Simulation summary

A substitutional C impurity adjacent to a substitutional Te impurity in diamond cubic silicon (charge +1, spin 1/2, about C3v symmetry, nucleus: Si with 1 C at 1.92 Å and 3 Si at 2.36 to 2.41 Å, 1.92 Å from the atom with the most spin, mean of 3 alike) was studied in hybrid DFT (HSE06) (remark: sensitive to the k-mesh; rough, as it's sensitive to the k-mesh; the isotropic part lacks core polarization), where its isotropic ²⁹Si hyperfine coupling a equals 24.9 MHz and its axial ²⁹Si hyperfine coupling b (A∥ = a + 2b) equals 0.65 MHz.
Within hybrid DFT (HSE06), a B atom occupying a Si lattice site adjacent to a Be atom occupying a Si lattice site in 4H-silicon carbide (P6$_{3}$mc) (4H polytype, charge 0, spin 1/2, on the hexagonal site of Si and the hexagonal site of Si, about C1 symmetry, nucleus: Si with 4 C at 1.87 to 1.90 Å, 1.87 Å from the atom with the most spin) (remark: the cell is far too small for this state; the isotropic part lacks core polarization) is found to have an isotropic ²⁹Si hyperfine coupling a of 11.2 MHz and an axial ²⁹Si hyperfine coupling b (A∥ = a + 2b) of -0.57 MHz.